CdMg2Zn2S2Te3 [Cm] | WC | computed band gap: 1.05 eV
Au₂CuSn [P4/mmm] | HSE06 (remark: without LO-TO splitting) | highest zone-center phonon frequency: 140 cm-1
N3SO2F [Cc], at 1 GPa | HSE06+D3(BJ) | volume: 13.4 Å³/atom
O₃Pt₂S₃Si₂ [Cm] | SCAN+rVV10 | hole mass (harmonic mean over directions): 0.958 m_e